TeSe2 [C2], sheet, 2 layers / r²SCAN+D3(BJ) / cleavage energy Ecl: 0.38 J/m²
W2Mo3Se10 [Cm], sheet, 1 layer / r²SCAN+D3(BJ) / cleavage energy Ecl: 0.45 J/m²
HfZr2TiS8 [Pm], sheet, 2 layers / PET-MAD-S 1.6+D3(BJ) (machine-learned potential) / cleavage energy Ecl: 0.39 J/m²
ZrSn3S7Se [Pm, monoclinic], atomically thin sheet, 2L / rVV10 / cleavage energy Ecl: 0.37 J/m²
VOF2 [Imm2, orthorhombic], atomically thin sheet, 2L / MACE-MPA-0+D3(BJ) (machine-learned potential) / cleavage energy Ecl: 0.26 J/m²
GaCl [C2/m, monoclinic], atomically thin sheet, 2L / r²SCAN+D4 / cleavage energy Ecl: 0.19 J/m²
γ-InSe [R3m], sheet, 2 layers / PET-MAD-S 1.6+D3(BJ) (machine-learned potential) / cleavage energy Ecl: 0.30 J/m²
ordered Sn0.75Ge0.25S0.25Se1.75 [Cm, monoclinic], atomically thin sheet, 2L / PET-MAD-S 1.6+D3(BJ) (machine-learned potential) / cleavage energy Ecl: 0.32 J/m²
HfS2Cl2 [C2/m], sheet, 1 layer / HSE06+D3 / cleavage energy Ecl: 0.18 J/m²
ordered In0.75Ga0.25Se0.75S0.25 [Pmc21, orthorhombic], atomically thin sheet, number of layers: 1 / PET-OMat-S+D3(BJ) (machine-learned potential) / cleavage energy Ecl: 0.30 J/m²
PbZnO2 [P4mm], sheet, 1 layer / r²SCAN+rVV10 / cleavage energy Ecl: 0.34 J/m²
SnMoSe4 [Cm, monoclinic], atomically thin sheet, number of layers: 1 / rVV10 / cleavage energy Ecl: 0.49 J/m²